Calculated properties

We ran r2SCAN on SrAu2SnGe (#129) and found that its colour CIELAB (L*) is 73, its colour CIELAB (a*) is 0.00, its colour CIELAB (b*) is -3 and its colour CIELAB (C*) is 3.

We ran r2SCAN+U shifted to the HSE06 gap on Ba2CaCuMo2F14 (#15) and found that its theoretical onset above band gap is 0.00 eV, its onset of direct absorption at 10 per μm is 2.63 eV, its direct absorption at 589 nm is 0.00 per μm and its efficiency of an ideal solar cell 0.5 μm thick by direct absorption is 7.8 %.

When TiW (Pmmn) is calculated with r2SCAN, the nearest neighbours (Ti–W) is 2.63 Å and the nearest neighbours (W–W) is 2.65 Å.

When RbNaGeF6 (#149) is calculated with r2SCAN, the volume is 17.3 Å³ per atom.

We ran r2SCAN+rVV10 on C20H32CoN6O12 (#2) and found that its volume is 8.9 Å³ per atom.

We ran r2SCAN+rVV10 shifted to the HSE06 gap on C11H13NO4 (#2) and found that its refractive index at 589 nm (nearly perpendicular to the bc plane) is 1.52, its refractive index at 589 nm (at 11° from b) is 1.89 and its refractive index at 589 nm (at 12° from c) is 1.93.

We ran r2SCAN on Mg2ZrSnO6 (R3) and found that its nearest neighbours (Sn–O) is 2.03 Å, its nearest neighbours (Mg–O) is 2.04 Å and its nearest neighbours (Zr–O) is 2.04 Å.

We ran r2SCAN+rVV10 on Gd2O2IBr (#99) and found that its electrons per atom (filled shells, Gd 5d) is 1.3, its band centre from the valence band top (filled shells, Gd 5d) is -3.02 eV, its electrons per atom (filled shells, Gd 4f) is 7.1, its band centre from the valence band top (filled shells, Gd 4f) is -3.33 eV, its electrons per atom (filled shells, O 2p) is 4.8 and its band centre from the valence band top (filled shells, O 2p) is -2.69 eV.

We ran r2SCAN on Ta5Mo3 (C2/m) and found that its mean Bader charge (Ta) is 0.31 e and its mean Bader charge (Mo) is -0.52 e.

We ran r2SCAN+rVV10 on Ca3Ru (#63) and found that its permittivity at 633 nm (ε1) is -6.5 and its permittivity at 633 nm (ε2) is 15.

We ran r2SCAN on LaGd3V4O16 (#21) and found that its electrons per atom (filled shells, Gd 4f) is 7.1, its band centre from the valence band top (filled shells, Gd 4f) is -1.98 eV, its electrons per atom (filled shells, V 3d) is 2.9, its band centre from the valence band top (filled shells, V 3d) is -2.90 eV, its electrons per atom (filled shells, O 2p) is 4.8 and its band centre from the valence band top (filled shells, O 2p) is -1.84 eV.

We ran r2SCAN on Ba6PtAu2P (#146) and found that its mean Bader charge (Ba) is 1.13 e, its mean Bader charge (Pt) is -1.79 e, its mean Bader charge (Au) is -1.54 e and its mean Bader charge (P) is -1.93 e.

When MgCdCo2F8 (#65) is calculated with r2SCAN+U, the electron density of states mass is 0.54 m_e, the effective density of conduction states at 300 K is 1e+19 per cm³, the distance to the next conduction band of its spin is 0.31 eV, the hole density of states mass is 28 m_e, the effective density of valence states at 300 K is 3.6e+21 per cm³ and the distance to the next valence band of its spin is 0.00 eV.

When Hf3CuGa3 (C2/m) is calculated with r2SCAN, the electrons per atom (filled shells, Hf 5d) is 3.0, the band centre from the Fermi level (filled shells, Hf 5d) is -1.95 eV, the electrons per atom (filled shells, Cu 3d) is 9.6, the band centre from the Fermi level (filled shells, Cu 3d) is -3.61 eV, the electrons per atom (filled shells, Ga 4s) is 1.1 and the band centre from the Fermi level (filled shells, Ga 4s) is -6.99 eV.

We ran r2SCAN on Cs2Ni2PaS4 (#12) and found that its field gradient Vzz (Cs) is -12.8 ×10²¹ V/m², its field gradient's asymmetry (Cs) is 0.06, its quadrupole coupling size (Cs) is 1.06 MHz, its highest NQR line (Cs) is 0.227 MHz, its field gradient Vzz (Ni) is -6.92 ×10²¹ V/m² and its field gradient's asymmetry (Ni) is 0.96.

We ran r2SCAN on MgZrSn (#62) and found that its mean interband ε2 from 800 to 2500 nm is 30.